DFT results

At the RPBE ΔSCF on r2SCAN+rVV10 geometries level, an F atom (bonded to 3 Co of the surface; one of 2 alike) of reacted F2 (split into 2 × F (on Co)) on clean Co(0001) (coverage 1.19 per nm²) (remark: its lab check passed, but had no case like this; other products may be lower) shows a core-level F 1s binding energy (from the Fermi level, calibrated to one measured line) of 683.76 eV. At the r²SCAN level, a single F atom inserted into amorphous Ti₄₂Si₈N₅₀ (in one cell, at the highest saddle of the easiest endless path, with nearby atoms Ti 1.97, Ti 2.01, N 2.15, N 2.25 Å away) (remark: a learned potential made the glass) shows an imaginary vibrational frequency of F in the fixed host (lowest of three modes) of 190 cm⁻¹, a vibrational frequency of F in the fixed host (middle of three modes) of 444 cm⁻¹ and a vibrational frequency of F in the fixed host (highest of three modes) of 537 cm⁻¹. At the ωB97M-V/C-PCM//B3LYP-D4 level, the aqueous cleavage of the Si-N bond of Si(NH2)2(OH)-NHSiH3 (a cluster model of silicon nitride) by water (helped by ethylenediamine) (3 further explicit waters, etchant at 1 mol/L, associative path) (remark: this method missed its lab check; ωB97M-V's Si-N barriers are far below those from measured etch rates) shows a Gibbs energy barrier at 25 °C (largest rise from the reactants or any minimum reached first) of 72.0 kJ/mol and a log10 of the Eyring rate per bond in s⁻¹ (25 °C, 1 mol/L of etchant) of 0.2. At the ωB97M-V/SMD//B3LYP-D4 level, the fourth transition state in the aqueous cleavage of the Si-O bond of SiF3-OB(OH)3⁻ (a cluster model of borosilicate glass) by HF (3 further explicit waters, etchant at 1 mol/L, associative path; at this point: H transfer) shows a Si-O Wiberg bond order (bond to the leaving group) of 0.43, an intrinsic atomic orbital charge on the central Si of 1.99 e and an intrinsic atomic orbital charge on the leaving O of -0.74 e. According to r²SCAN, wz-GaN with a cation-site Sc concentration of 8.33% ((0001) film at -1% biaxial strain, one quasi-random Ga44Sc4N48 cell) (remark: the same calculation in HSE06 missed its lab check) has a computed band gap (counting any defect levels) of 2.63 eV. At the r²SCAN level, the 11 O atoms (those within 4 Å of the defect) at an O vacancy (charge +2; the missing O was bonded to 1 In, 1 Ga and 1 Zn; nearest metals In at 2.4 Å, Zn at 2.5 Å, Ga at 3.0 Å, Ga at 3.4 Å and Zn at 3.8 Å) in amorphous InGaZnO₄ with a low mass density of 4.75 g cm⁻³ (remark: not checked against measurements; a learned potential made the glass; includes a lasting rearrangement of the glass; without the cell's charged background, about 0.2 eV higher per unit of positive charge) shows a mean initial-state O 1s binding-energy shift (relative to the same atoms without the defect) of 0.05 eV. According to RPBE, SiH3Me adsorbed on bare Cu(111) (coverage 1.14 per nm², intact) (remark: the same calculation in r2SCAN+rVV10 missed its lab check) has an adsorption energy (negative if bound) of 0.29 eV. According to r²SCAN, a complex of oxygen-site nitrogen and gallium-site tin in beta-Ga₂O₃ (C2/m) (charge 0, on the O site with 4 Ga at 1.87 to 2.07 Å and the Ga site with 6 O at 1.94 to 2.07 Å, atom: N with 3 Ga at 1.87 to 2.00 Å and 1 Sn at 2.06 Å, part of the defect) has a Bader charge of N (ground state) of -1.58 e. At the transition-state theory on HSE06-D3(BJ)//r2SCAN+rVV10 level, the reaction N-H* + WCl5 → N-WCl4* + HCl at a full inhibitor layer of acetic acid (bound by AcOH + NH2* → C2H3O2* + NH3; 4.3 per nm²) on amorphous Si₃N₄ with surface densities of 4.3 NH₂ and 4.3 NH per nm² (1.16 nm² cell, gas at 10 Pa) (remark: not checked against measurements; its edge-sharing tetrahedra may be unusually reactive; one patch of a glass that a learned potential made; the slab has a lower form; with estimated vibrations) shows a log10 of the net rate per site in s⁻¹, ignoring competing reactions (250 °C) of -7.5, a log10 of the net rate per site in s⁻¹, ignoring competing reactions (400 °C) of -6.3 and a log10 of the net rate per site in s⁻¹, ignoring competing reactions (550 °C) of -5.5. At the PBEsol ΔSCF on r2SCAN+rVV10 geometries level, a Si atom (in C3H9Si; bonded to 3 C, and to N of the surface) of reacted SiMe3Cl (split into C3H9Si (on Al and N) and Cl (on Al)) on pristine AlN (10-10) facet (coverage 1.08 per nm²) (remark: not checked against measurements; other products may be lower) shows a core-level Si 2p3/2 binding-energy shift (relative to Si bonded to 3 C and Cl in gaseous SiMe3Cl) of -1.08 eV. At the HSE06 + transition-state theory with a kT/h prefactor level, a Si dangling bond (backed by two Ge and one O) near the interface of HfO2/SiO2 on Si0.75Ge0.25(001) strained to Si (0.4 Å into the Si0.75Ge0.25 from interface 4, the lower (001) face of Si0.75Ge0.25 against SiO2, total charge 0, reaction: Si-H + HF → Si-F + H2) (remark: one path at one site in one model; an end point may not be fully relaxed; the products have a lower arrangement; not checked against measurements) shows a log10 of the zero-point-corrected reverse rate per second (at 125 °C) of -20.0 and a log10 of the zero-point-corrected reverse rate per second (at 400 °C) of -6.3. At the ωB97M-V//ωB97X-D3(BJ) level, the gas-phase dissociation TiCp(OMe)3⁺ → TiCp(OMe)2⁺ + OCH3 (remark: not checked against measurements) shows a dissociation energy at 0 K of 1.91 eV. According to optB88-vdW//rev-vdW-DF2, decomposition of H₂* to 2 H* on Si-terminated NiSi₂(111) (remark: the same calculation in rev-vdW-DF2 missed its lab check) has an activation barrier from the adsorbed reactant of 0.83 eV and an energy of the transition state relative to the gas-phase reactant of 0.76 eV. At the CCSD(T)//ωB97X-D3(BJ) level, electron-impact cracking of CrOF₂ gas to CrF₂⁺ + O + 2e⁻ (remark: not checked against measurements; some of this molecule's thresholds have a large triples correction) shows a thermochemical threshold energy at 0 K of 14.98 eV. According to r2SCAN ΔSCF, a complex of oxygen-site carbon and zirconium-site silicon in m-ZrO₂ (charge -2, on the O site with 4 Zr at 2.15 to 2.27 Å, atom: Si with 3 O at 1.67 to 1.71 Å and 1 C at 1.81 Å, part of the defect) (remark: such values missed their lab check; the frozen core may make Si's shifts 10 to 20% too large) has a core-level Si 2p binding-energy shift (relative to Si on Zr's site at charge 0) of -1.77 eV, an initial-state part of the Si 2p shift (relative to Si on Zr's site at charge 0) of -1.37 eV and a final-state (screening) part of the Si 2p shift (relative to Si on Zr's site at charge 0) of -0.40 eV. At the r2SCAN+SOC level, Zr₃Ga₅ (Cmcm) (r2SCAN structure, axes b < a < c) shows a ballistic conductance per area (across the (111) plane) of 0.320 ×10¹⁵ S/m². According to B3LYP-D4/C-PCM, the aqueous cleavage of the Hf-O bond of HfF3-OSi(OH)3 (a cluster model of a silicate of Hf) by water (3 further explicit waters, in pure water, hydrolysis) (remark: this method missed its lab check; rough, as its top isn't a saddle; the metal has fewer neighbors than in many solids, so may react far more easily than its film; the metal may hold too few waters; ωB97M-V's barriers on metals are below measured ones; forms with a further bridge, which can be much lower, were left out) has a Gibbs energy rise at 25 °C (between the two points that set ωB97M-V's barrier) of 65.0 kJ/mol. At the CCSD(T)//PBE0-D3(BJ) level, the gas-phase reaction Pd(acac)2 + NH3 → Pd(NH2)(acac) + Hacac (acac: acetylacetonato) (remark: not checked against measurements) shows a reaction enthalpy at 298 K of 171.4 kJ/mol. At the scalar-relativistic r2SCAN level, the isolated neutral K–Rh diatomic system (lowest electronic state found, spin-unrestricted) shows a net number of unpaired spins (2 Å apart) of 0.00 and a net number of unpaired spins (2.2 Å apart) of 2. According to scalar-relativistic CCSD(T), the isolated neutral Co–Tc diatomic system (lowest electronic state found, classical scattering by the repulsive part of the potential, by centre-of-mass energy) (remark: not checked against measurements; less sure, as one determinant describes the pair poorly) has a momentum-transfer cross section (at 100 eV) of 3.62 Å², a momentum-transfer cross section (at 300 eV) of 2.36 Å², a momentum-transfer cross section (at 1000 eV) of 1.36 Å² and a momentum-transfer cross section (at 3000 eV) of 0.734 Å². At the ωB97M-V/C-PCM//B3LYP-D4 level, the aqueous oxidation of the Si-H bond of SiH2(GeH3)-H (a cluster model of SiGe) by H2O2 (3 further explicit waters, etchant at 1 mol/L, multistep oxidation) (remark: this method missed its lab check; in ωB97M-V/SMD it lies below a neighboring minimum, so is no barrier from that side) shows a Gibbs energy of the first transition state relative to the separated reactants (Si-O forms and 2 H transfers, 25 °C) of 109.6 kJ/mol. At the PBEsol ΔSCF on r2SCAN+rVV10 geometries level, a C atom (bonded to 2 H, C and S) of intact adsorbed HexSH on Ru(0001)-p(2×2)-O (θ = 1/4, hcp sites) (coverage 0.99 per nm²) (remark: its lab check passed, but had no case like this) shows a core-level C 1s binding energy (from the Fermi level, calibrated to one measured line) of 284.85 eV. According to HSE06, O vacancy with added H near the amorphous HfO₂/amorphous In₂O₃ interface (5.4 Å into the amorphous HfO2 from interface 1) (remark: one site in one model; shallow levels aren't counted; the passivant doesn't stay bonded at the defect; includes a wider rearrangement of the stack) has a stable charge across the gap of amorphous In2O3 of 3 e. According to r2SCAN-D4//ωB97X-D3(BJ), the gas-phase dissociative ionization e⁻ + Ga(EtCp)Me2 → Ga(EtCp)Me⁺ + CH3 + 2 e⁻ (remark: not checked against measurements) has a thermochemical threshold energy at 0 K of 8.21 eV.